First-principles data

Compound, Case, Theory, Remark, Result
oxygen vacancy (V_O) close to the interface between amorphous HfO2 and amorphous In3GaZn2O8, "d = 0.5 Å from interface 1 into a-In3GaZn2O8, first shell 1 Ga / 1 Hf / 1 Zn, EF = EV (a-In3GaZn2O8), μ ref. O2 molecule", HISS, one site in one model; a lower structure may be missing; not checked against measurements, defect formation energy in charge state +2 -0.56 eV
CH2CH2OH on Ru(0001) with preadsorbed ethylbenzene (1.3 molecules/nm²), "1.59 nm² cell, PhEt: ethylbenzene", r2SCAN+rVV10//rev-vdW-DF2, the same calculation in rev-vdW-DF2 missed its lab check on clean surfaces, "formation energy relative to CH4(g), H2O(g) and H2(g) 1.49 eV"
Mo(CH3C(O)CHC(CH2)O) adsorbed on Mo(321), -, r2SCAN+rVV10//rev-vdW-DF2, the same calculation in rev-vdW-DF2 missed its lab check, "formation energy ΔEf with respect to solid molybdenum and gaseous CH4, H2O and H2 2.86 eV"
vacant Si site near the boundary between SiO2 and a Si(110) substrate, "distance to interface 1: 2.9 Å, within Si, site coordination: 4 Si, Fermi level: Si VBM, reference phase: Si", HSE06 hybrid DFT, one site in one model; a nearby site is lower; a lower state of another sort isn't counted; not checked against measurements, defect formation energy in charge state +1 3.81 eV; defect formation energy in charge state -2 5.49 eV